Crystal, Symmetry, Method, ΔE_f [eV per atom]
YSbO4, "P-1, No. 2", r²SCAN, -2.6
CuGeON, "Pmc21, No. 26", r²SCAN, -0.6
Ca2V3O8 (calcium vanadium oxide), "C2/m, No. 12", r²SCAN+U, -2.8
intermetallic HfMoMn, "Imma, No. 74", r²SCAN, -0.1
Ta3AlC2 (tantalum aluminum carbide), "P63/mmc, No. 194", r²SCAN, -0.6
ZrGeSi, Cmcm, r²SCAN, -0.6
pyrochlore Dy2Zr2O7, -, HSE, -3.6
γ-Nb4N3, "I4/mmm, No. 139", r²SCAN, -1.1
LuRh, Pm-3m, r²SCAN, -1.0
Ba2CaMoO6 (barium calcium molybdenum oxide), "I4/m, No. 87", r²SCAN, -3.0
orthorhombic perovskite YInO3, -, r²SCAN, -2.8
KTbS2, R-3m, r²SCAN, -2.2
Bi2SeS2, "Pnma, No. 62", r²SCAN+rVV10, -0.4
V5GaC2 (vanadium gallium carbide), "Immm, No. 71", r²SCAN, -0.5
Ca3Cr2Si4O14, C2/c, r²SCAN, -3.0
BaCd2O3 (barium cadmium oxide), "Imm2, No. 44", r²SCANh, -1.8